Computed values

Cr1 Ni4 Pd1 (#216) was studied in PBEsol+DMFT (remark: not the ground state), where its largest paramagnetic-state d-shell local moment at long times equals 4.149 μB and its maximum instantaneous local moment of a d shell equals 4.268 μB. Cd1 Pb1 Se4 Sn2 (#12) (biaxially strained by -1.5% in the (010) plane) was studied in vdW-DF-cx, where its theoretical minimum vertical band gap equals 0.644 eV.